compound & symmetry & system & theory & remark & result \\
\hline
Zr3Te & - & (110) film, about 10 Å thick & GGA-PBEsol & - & length of lattice vector a 5.232 Å; unit-cell parameter b 6.332 Å; average nearest-neighbor distance 2.985 Å; thickness between the outermost atoms 8.340 Å \\
Cd7ZnS7Te & R3m & - & r²SCAN & - & length of lattice vector a 4.164 Å; c lattice constant 82.21 Å \\
Mg4Pt5Al & P4/mmm & Zn_Al center, substituted fraction x = 1/4 & r²SCAN & - & length of lattice vector a 2.940 Å; c lattice constant 17.61 Å; avg. dopant–NN distance (12 neighbors) 2.731 Å; relative change in volume per atom -0.256 % \\
Sr3MgPd3 & Cmcm & - & r²SCAN & - & length of lattice vector a 4.449 Å; unit-cell parameter b 11.30 Å; c lattice constant 14.61 Å; ρ_calc 5.487 g/cm³; average nearest-neighbor distance 2.914 Å; mean interatomic distance between magnesium and its 4 nearest neighbouring atoms 2.691 Å \\
Zr2TiGeO8 & C222 & Nb_Ti center, substituted fraction x = 1/4 & r²SCAN & - & length of lattice vector a 5.476 Å; unit-cell parameter b 10.22 Å; c lattice constant 5.476 Å; avg. dopant–NN distance (6 neighbors) 1.994 Å; relative change in volume per atom 1.201 % \\
SrZn5 & P6/mmm & Pd_Zn center (6-fold site), substituted fraction x = 1/30 & r²SCAN & - & length of lattice vector a 5.488 Å; c lattice constant 4.196 Å; avg. dopant–NN distance (6 neighbors) 2.628 Å; relative change in volume per atom 0.258 % \\
Ge7Si7C2 & P1 & Co_Si center (site 2 of 7), substituted fraction x = 1/14 & r²SCAN & - & length of lattice vector a 3.653 Å; unit-cell parameter b 6.529 Å; c lattice constant 12.26 Å; average distance from the impurity site to its closest neighbour 1.967 Å; relative change in volume per atom -1.954 % \\
BaSr4Ca4 & I4/mmm & - & r²SCAN & - & length of lattice vector a 12.51 Å; c lattice constant 5.895 Å \\
shandite Ni3Pb2S2 & - & Mg_Ni center, substituted fraction x = 1/12 & r²SCAN & - & length of lattice vector a 5.672 Å; c lattice constant 13.72 Å; avg. dopant–NN distance (2 neighbors) 2.340 Å; relative change in volume per atom 2.409 % \\
La5RuSe4 & I4/m & - & r²SCAN & - & length of lattice vector a 9.595 Å; c lattice constant 6.247 Å; ρ_calc 6.419 g/cm³; average nearest-neighbor distance 2.906 Å; minimum distance between any two atoms 2.775 Å \\
Bi2In2Sb2Te9 & - & Mg_Bi center in a sheet, substituted fraction x = 1/4 & GGA-PBEsol & - & length of lattice vector a 4.225 Å; unit-cell parameter b 11.21 Å; thickness between the outermost atoms 7.418 Å; avg. dopant–NN distance (6 neighbors) 2.984 Å; relative change in area per atom -1.787 % \\
Zr4NiSn & P4/mcc & Sb_Sn center, substituted fraction x = 1/4 & r²SCAN & - & length of lattice vector a 6.686 Å; c lattice constant 5.598 Å; avg. dopant–NN distance (10 neighbors) 2.972 Å; relative change in volume per atom -0.083 % \\
CrCo3 & - & (0001)-cut slab, slab thickness of about 8 Å & GGA-PBEsol & doubtful & length of lattice vector a 4.904 Å; average nearest-neighbor distance 2.375 Å; thickness between the outermost atoms 5.834 Å \\
Sn4PtS10 & P-3m1 & P substituting for S (site 3 of 5), 1 in 30 & r2SCAN+D3(BJ) & - & length of lattice vector a 3.648 Å; c lattice constant 28.66 Å; avg. dopant–NN distance (3 neighbors) 2.557 Å; relative change in volume per atom -0.276 % \\
Ge4Si11C & Cm & - & r²SCAN & - & length of lattice vector a 16.52 Å; unit-cell parameter b 3.792 Å; c lattice constant 12.59 Å \\
URuSn & P31m & In_Sn center, substituted fraction x = 1/9 & GGA-PBEsol & - & length of lattice vector a 7.223 Å; c lattice constant 3.961 Å; avg. dopant–NN distance (4 neighbors) 2.758 Å; relative change in volume per atom -0.048 % \\